DFT results

Task: estimate the ωB97M-V//ωB97X-D3(BJ) result for gaseous InH2I (name: dihydridoiodoindium) (remark: not checked against measurements).
Answer: vertical IP 9.35 eV, IP_ad 8.91 eV and adiabatic electron affinity E$_{ea}$ 1.20 eV

Q: What does ωB97M-V//ωB97X-D3(BJ) give for gaseous Al(EtCp)Me2 (name: (ethylcyclopentadienyl)dimethylaluminium) (remark: not checked against measurements)?
A: The vertical IP is 7.93 eV and the IP_ad is 7.59 eV.

Q: What does B2GP-PLYP-D3(BJ)//ωB97X-D3(BJ) give for gaseous Ge(OMe) (name: methoxogermanium) (remark: not checked against measurements)?
A: The vertical IP is 6.83 eV, the IP_ad is 6.40 eV, the EA_vert is 0.44 eV, the adiabatic electron affinity E$_{ea}$ is 0.62 eV and the vertical photodetachment energy of the anion is 0.75 eV.

Q: What does B2GP-PLYP-D3(BJ)//ωB97X-D3(BJ) give for gaseous La(SiH3)3 (name: tris(silyl)lanthanum) (remark: not checked against measurements)?
A: The vertical IP is 7.98 eV, the adiabatic ionization potential with rearrangement of the cation is 5.76 eV, the EA_vert is 1.44 eV, the adiabatic electron affinity E$_{ea}$ is 1.64 eV and the vertical photodetachment energy of the anion is 1.71 eV.

Task: estimate the r2SCAN-D4//ωB97X-D3(BJ) result for gaseous RhCp(C4H6) (name: (butadiene)(cyclopentadienyl)rhodium) (remark: not checked against measurements).
Answer: vertical IP 7.11 eV and IP_ad 6.69 eV

Task: estimate the ωB97M-V//ωB97X-D3(BJ) result for gaseous PbCl (name: lead monochloride) (remark: not checked against measurements).
Answer: vertical IP 7.52 eV, IP_ad 7.44 eV, EA_vert 1.03 eV, adiabatic electron affinity E$_{ea}$ 1.19 eV and vertical photodetachment energy of the anion 1.27 eV

Q: What does ωB97M-V//ωB97X-D3(BJ) give for gaseous TiI4 (name: titanium tetraiodide)?
A: The vertical IP is 9.32 eV.

Q: What does r2SCAN-D4//ωB97X-D3(BJ) give for gaseous IrOCl (name: chlorooxoiridium) (remark: not checked against measurements)?
A: The vertical IP is 10.02 eV, the IP_ad is 9.95 eV and the EA_vert is 2.32 eV.

Task: estimate the PBE0-D3(BJ)//ωB97X-D3(BJ) result for gaseous AlMe2(hfac) (name: (hexafluoroacetylacetonato)dimethylaluminium) (remark: not checked against measurements).
Answer: vertical IP 9.22 eV, IP_ad 8.64 eV, EA_vert 1.79 eV, adiabatic electron affinity E$_{ea}$ 2.35 eV and vertical photodetachment energy of the anion 2.83 eV

Q: What does CCSD(T)//ωB97X-D3(BJ) give for gaseous ScH (name: scandium monohydride) (remark: not checked against measurements; a ground state's spin is unsure; not a one-electron transition, so may not be a spectrum's first strong band)?
A: The vertical IP is 6.45 eV.

Task: estimate the CCSD(T)//ωB97X-D3(BJ) result for gaseous ZrCl2(OH)2 (name: dichlorodihydroxozirconium) (remark: not checked against measurements).
Answer: vertical IP 11.38 eV, IP_ad 10.65 eV, adiabatic electron affinity E$_{ea}$ 0.47 eV and vertical photodetachment energy of the anion 1.67 eV

Task: estimate the PBE0-D3(BJ)//ωB97X-D3(BJ) result for gaseous CoF2Cl (name: chlorodifluorocobalt) (remark: not checked against measurements).
Answer: vertical IP 12.07 eV, EA_vert 3.53 eV and adiabatic electron affinity E$_{ea}$ 3.89 eV

Q: What does PBE0-D3(BJ)//ωB97X-D3(BJ) give for gaseous Ru(CO)3(N2) (name: tricarbonyl(dinitrogen)ruthenium) (remark: not checked against measurements)?
A: The vertical IP is 8.08 eV, the IP_ad is 7.36 eV, the EA_vert is 1.23 eV, the adiabatic electron affinity E$_{ea}$ is 1.63 eV and the vertical photodetachment energy of the anion is 2.10 eV.

Task: estimate the PBE0-D3(BJ)//ωB97X-D3(BJ) result for gaseous TeCl2 (name: tellurium dichloride) (remark: not checked against measurements).
Answer: vertical IP 8.78 eV, IP_ad 8.72 eV, EA_vert 0.95 eV and vertical photodetachment energy of the anion 3.62 eV

Q: What does PBE0-D3(BJ)//ωB97X-D3(BJ) give for gaseous SF (name: sulfur monofluoride) (remark: not checked against measurements)?
A: The vertical IP is 10.25 eV, the EA_vert is 1.97 eV and the vertical photodetachment energy of the anion is 2.31 eV.

Q: What does ωB97M-V//ωB97X-D3(BJ) give for gaseous Co(CO)(NO)(SMe2) (name: carbonyl(dimethyl sulfide)(nitrosyl)cobalt) (remark: not checked against measurements; spin-contaminated)?
A: The vertical IP is 6.80 eV, the IP_ad is 6.48 eV and the adiabatic electron affinity E$_{ea}$ is 0.54 eV.

Q: What does r2SCAN-D4//ωB97X-D3(BJ) give for gaseous TiClI (name: chloroiodotitanium)?
A: The vertical IP is 8.05 eV.

Task: estimate the PBE0-D3(BJ)//ωB97X-D3(BJ) result for gaseous benzotriazole.
Answer: vertical IP 8.93 eV and IP_ad 8.77 eV

Task: estimate the PBE0-D3(BJ)//ωB97X-D3(BJ) result for gaseous FeO(OH) (name: hydroxooxoiron) (remark: not checked against measurements; a ground state's spin is unsure).
Answer: vertical IP 10.17 eV, EA_vert 1.87 eV and adiabatic electron affinity E$_{ea}$ 1.98 eV

Task: estimate the CCSD(T)//ωB97X-D3(BJ) result for gaseous AsCl2(SH) (name: dichloro(sulfanyl)arsine) (remark: not checked against measurements).
Answer: vertical IP 10.06 eV, IP_ad 9.72 eV, adiabatic electron affinity E$_{ea}$ 1.81 eV and vertical photodetachment energy of the anion 3.37 eV

Q: What does B2GP-PLYP-D3(BJ)//ωB97X-D3(BJ) give for gaseous NHiPr (name: isopropylaminyl radical) (remark: not checked against measurements)?
A: The vertical IP is 10.04 eV, the adiabatic ionization potential with rearrangement of the cation is 4.80 eV, the EA_vert is 0.54 eV and the vertical photodetachment energy of the anion is 0.75 eV.

Task: estimate the B2GP-PLYP-D3(BJ)//ωB97X-D3(BJ) result for gaseous c-C4H7F (name: fluorocyclobutane).
Answer: vertical IP 11.18 eV and IP_ad 9.87 eV

Q: What does PBE0-D3(BJ)//ωB97X-D3(BJ) give for gaseous CHClBrI (name: bromochloroiodomethane)?
A: The vertical IP is 9.53 eV.

Task: estimate the r2SCAN-D4//ωB97X-D3(BJ) result for gaseous Mo(OMe)3 (name: trimethoxomolybdenum) (remark: not checked against measurements).
Answer: vertical IP 7.42 eV, EA_vert 0.21 eV, adiabatic electron affinity E$_{ea}$ 0.33 eV and vertical photodetachment energy of the anion 0.39 eV